First-principles data

Within rMS-RPBEl, the (110) face of La-Au-Zn compound La3AuZn2 [P4/mmm, no. 123] (thickness t = 10.5 Å) is found to have a vacuum work function of 2.65 eV.

The (001) surface of Ti2TaGe6 [C222] (13.5 Å film) was studied in HISS, where its N(E) within ~0.2 eV of EF equals 0.451 states/eV per atom.

Within MS-B86bl, the (100) face of Hf-Ti-In compound Hf2Ti4In3 [C2/m, no. 12] (thickness t = 20.7 Å) (remark: doubtful: it includes the strain energy of another functional's geometry) is found to have a surface energy σ of 1.68 J m-2.

Within HSE, the (010) face of NbRuP (niobium ruthenium phosphide) [Pnma, no. 62] (thickness t = 7.4 Å) is found to have a N(E) within ~0.2 eV of EF of 0.439 states/eV per atom.

Within mBJ, RbCuMnS2 (rubidium copper manganese sulfide) [I-4m2, no. 119] is found to have a magnetic moment of 1.00 μ_B/atom.

Within PBEsol+DMFT, Mn11Si5 (manganese silicide) [Pm-3m, no. 221] is found to have a largest lasting magnetic moment of any d shell in the paramagnetic regime of 2.248 μ_B and a largest equal-time local magnetic moment of any d shell of 2.712 μ_B.

Ga substituting for Ge in Ti2MoGe2Si4 [C222] (1 in 8) was studied in GGA-PBEsol, where its N(E) within ~0.4 eV of EF equals 0.329 states/eV per atom.

Within GGA-PBEsol, the InAl3PAs3(11-20) surface [P3m1, no. 156] (thickness t = 4.0 Å) is found to have an electron affinity (EA) of 3.77 eV.

Within PET-MAD-S 1.6 (machine-learned potential), the Zr-Ti-Ru compound ZrTi2Ru3 [P4/mmm, no. 123] is found to have an average volume per atom of 15.6 Å³ per atom.

Within r²SCAN, a Li-on-Ir substitution (Li_Ir) in A15 V3Ir [Pm-3n, no. 223] (on 1 of 8 sublattice sites) is found to have a N(E) within ~0.4 eV of EF of 0.787 states/eV per atom.

Y substituting for Ta in L12 TaCo3 [Pm-3m] (1 in 8) was studied in GGA-PBEsol, where its N(E) within ~0.4 eV of EF equals 1.192 states/eV per atom.

An Al-on-Si substitution (AlSi) (site 2 of 5) in Ge6Si5C [Pm, no. 6] (on 1 of 10 sublattice sites) was studied in r²SCAN, where its unit-cell edge length a equals 6.614 Å, its lattice parameter b equals 3.822 Å, its unit cell dimension c equals 9.436 Å, its mean dopant–neighbour distance over the 4 closest atoms equals 2.419 Å and its ΔV/V (per-atom volumes) equals 1.145 %.

The (10-10) surface of Sn2NiF6 [P-3] (15.2 Å film) was studied in HSE03, where its valence band maximum below the vacuum level equals 6.95 eV.

The (10-11) face of Mo-Ni compound Mo6Ni7 [R-3m, no. 166] (thickness t = 8.0 Å) was studied in GGA-PBEsol, where its vacuum work function equals 4.54 eV.

Within optPBE-vdW, the (11-20) face of KBrF6 (potassium hexafluorobromate) [R-3m, no. 166] (thickness t = 7.7 Å) (remark: doubtful: it includes the strain energy of another functional's geometry) is found to have a surface energy σ of 0.22 J m-2.

the Ta-W-Al compound TaW6Al [P4/mmm, no. 123] was studied in GGA-PBEsol, where its N(E) within ~0.4 eV of EF equals 0.696 states/eV per atom.

Ta substituting for Zr (site 2 of 2) in D024 ZrPt3 [P63/mmc] (1 in 8) was studied in TM, where its N(E) within ~0.4 eV of EF equals 0.262 states/eV per atom.

HfZrVSe6 (hafnium zirconium vanadium selenide) [R3, no. 146] was studied in LDA, where its magnetic moment equals 0.13 μ_B/atom.

Within HSE12s, Zr2CoS4 (zirconium cobalt sulfide) [Cm, no. 8] is found to have a maximum spin magnetic moment on a single atom of 1.764 μ_B.

Within r²SCAN, a neutral P-on-Al antisite (PAl) (next to 2 As and 2 P) in Al4PAs2Sb [Amm2, no. 38] (periodic cell with 32 atoms) is found to have a mean outward displacement of first-shell atoms from the defect site of 0.080 Å and a greatest distance moved by any host atom of 0.096 Å.

the Hf-Fe-Pd compound HfFePd6 [P4/mmm, no. 123] was studied in LDA, where its N(E) within ~0.4 eV of EF equals 0.724 states/eV per atom, its spin polarization P close to the Fermi level equals -31.93 % and its maximum spin magnetic moment on a single atom equals 3.333 μ_B.

Within r²SCAN, the (100) face of La-Zn-In compound La2Zn2In [P4/mbm, no. 127] (thickness t = 10.8 Å) is found to have a surface energy σ of 0.97 J m-2.

Within r²SCAN, a Mn-on-Pt substitution (MnPt) in fct CoPt (with 6.25% manganese) is found to have a N(E) within ~0.4 eV of EF of 0.844 states/eV per atom, a spin polarization P close to the Fermi level of -63.71 %, a total spin magnetic moment of the cell of 41.88 μ_B and a maximum spin magnetic moment on a single atom of 3.695 μ_B.

Within r²SCAN, Al4PAsBiSb [Pm, no. 6] is found to have an E_f of -0.32 eV per atom.